{"formula": "Si–N bond rupture upon H3PO4 attack on the silicon nitride model compound Si(NH2)(OH)2-NH2 in aqueous media", "case": "3 additional explicit water molecules, 1 M etchant, associative pathway, not the lowest path found", "xc": "LC-ωPBE-D3(BJ)/SMD//B3LYP-D4", "remark": "this method missed its lab check; ωB97M-V's Si-N barriers are far below those from measured etch rates", "Gibbs energy barrier at 25 °C (largest rise from the reactants or any minimum reached first) [kJ/mol]": 40.3}
{"formula": "wet-etch step in which aqueous OH⁻ breaks the Si(OH)-Si bond at a Si(111)-like corner of the H-capped Si10 cage", "case": "with 3 extra water molecules treated explicitly, 1 mol L⁻¹ etchant, direct pathway involving no adduct", "xc": "ωB97M-V/C-PCM//B3LYP-D4", "remark": "this method missed its lab check; a lower path may exist", "Gibbs energy barrier at 25 °C (largest rise from the reactants or any minimum reached first) [kJ/mol]": 83.1, "log10 of the Eyring rate per bond in s⁻¹ (25 °C, 1 mol/L of etchant)": -1.8}
{"formula": "the aqueous cleavage of the Si-O bond of SiF3-OSi(OH)3 (a cluster model of SiO2) by water (helped by H3PO4)", "case": "3 further explicit waters, etchant at 1 mol/L, an alternative to the lowest path found, associative path", "xc": "LC-ωPBE-D3(BJ)/SMD//B3LYP-D4", "remark": "this method missed its lab check; rough, as a constrained structure stands in for a saddle", "Gibbs energy barrier at 25 °C (largest rise from the reactants or any minimum reached first) [kJ/mol]": 46.7}
{"formula": "aqueous oxidation of the Si-H bond of SiH(SiH3)2-H (a cluster model of silicon) by H2O2 with H3O⁺", "case": "extra explicit H2O: 3, etchant: 1 M and preassociated, oxidation: single-step", "xc": "ωB97M-V/C-PCM//B3LYP-D4", "remark": "this method missed its lab check; probably too high, as this functional overestimates saddles with a long O-O bond", "Gibbs energy barrier at 25 °C (largest rise from the reactants or any minimum reached first) [kJ/mol]": 140.4, "log10 of the Eyring rate per bond in s⁻¹ (25 °C, 1 mol/L of preassociated etchant)": -11.8}
{"formula": "Si–Si bond-breaking reaction in H2O solution between HF and an edge SiHF-Si unit of the H-saturated Si10 cage representing a silicon (100) facet", "case": "3 additional explicit water molecules, 1 M etchant, associative pathway, not the lowest path found", "xc": "ωB97M-V/SMD//B3LYP-D4", "remark": "this method missed its lab check", "Gibbs energy barrier at 25 °C (largest rise from the reactants or any minimum reached first) [kJ/mol]": 79.9}
{"formula": "the aqueous cleavage of the Si-O bond of SiF2-O in the ring SiF2O(SiH2O)4 (a cluster model of SiO2) by HF", "case": "3 further explicit waters, etchant at 1 mol/L, associative path", "xc": "LC-ωPBE-D3(BJ)/SMD//B3LYP-D4", "remark": "this method missed its lab check", "Gibbs energy barrier at 25 °C (largest rise from the reactants or any minimum reached first) [kJ/mol]": 48.8, "log10 of the Eyring rate per bond in s⁻¹ (25 °C, 1 mol/L of etchant)": 4.2}
{"formula": "aqueous hydrolysis of the silicon–nitrogen bond by H2O in silicon nitride modeled as the Si(OH)3-NHSiH3 cluster", "case": "+3 explicit H2O, pure H2O, associative", "xc": "ωB97M-V/C-PCM//B3LYP-D4", "remark": "this method missed its lab check; ωB97M-V's Si-N barriers are far below those from measured etch rates", "Gibbs energy barrier at 25 °C (largest rise from the reactants or any minimum reached first) [kJ/mol]": 88.2, "log10 of the Eyring rate per bond in s⁻¹ (25 °C, in pure water)": -2.7}
{"formula": "F⁻-assisted hydrolysis of the Si–O bond in Si(OSiH3)(OH)2-OSiH3 (SiO2 cluster model) in aqueous solution", "case": "associative pathway, 3 additional explicit waters, etchant concentration 1 mol/L", "xc": "ωB97M-V/C-PCM//B3LYP-D4", "remark": "this method missed its lab check", "Gibbs energy barrier at 25 °C (largest rise from the reactants or any minimum reached first) [kJ/mol]": 68.5, "log10 of the Eyring rate per bond in s⁻¹ (25 °C, 1 mol/L of etchant)": 0.8}
{"formula": "H2SO4-induced Si–O bond scission in Si(CH3)(OH)2–OSiH3 (low-k OSG cluster model) in water", "case": "associative reaction path, 1 M etchant as a preformed complex, 3 added explicit waters", "xc": "LC-ωPBE-D3(BJ)/SMD//B3LYP-D4", "remark": "this method missed its lab check", "Gibbs energy barrier at 25 °C (largest rise from the reactants or any minimum reached first) [kJ/mol]": 80.3, "log10 of the Eyring rate per bond in s⁻¹ (25 °C, 1 mol/L of preassociated etchant)": -1.3}
{"formula": "H3PO4-facilitated water attack on cluster-modeled SiO2 (Si(OH)3-OSiH3) with Si-O bond rupture in an aqueous medium", "case": "associative pathway, 3 additional explicit waters, etchant concentration 1 mol/L", "xc": "r2SCAN-D4/SMD//B3LYP-D4", "remark": "this method missed its lab check", "Gibbs energy barrier at 25 °C (largest rise from the reactants or any minimum reached first) [kJ/mol]": 73.7, "log10 of the Eyring rate per bond in s⁻¹ (25 °C, 1 mol/L of etchant)": -0.1}
{"formula": "the aqueous cleavage of the Si-O bond of Si(CH3)(OH)2-OSi(OH)3 (a cluster model of a low-k organosilicate) by HF2⁻", "case": "3 further explicit waters, etchant at 1 mol/L, associative path", "xc": "ωB97M-V/SMD//B3LYP-D4", "remark": "this method missed its lab check", "Gibbs energy barrier at 25 °C (largest rise from the reactants or any minimum reached first) [kJ/mol]": 44.9, "log10 of the Eyring rate per bond in s⁻¹ (25 °C, 1 mol/L of etchant)": 4.9, "log10 of the second-order Eyring rate constant per bond in L mol⁻¹ s⁻¹ (25 °C, dilute limit)": 4.9}
{"formula": "the aqueous cleavage of the B-O bond of [BF(OH)2-OH]⁻ by HF", "case": "3 further explicit waters, etchant at 1 mol/L, dissociative path", "xc": "ωB97M-V/C-PCM//B3LYP-D4", "remark": "this method missed its lab check", "Gibbs energy barrier at 25 °C (largest rise from the reactants or any minimum reached first) [kJ/mol]": 31.7, "log10 of the Eyring rate per bond in s⁻¹ (25 °C, 1 mol/L of etchant)": 7.2}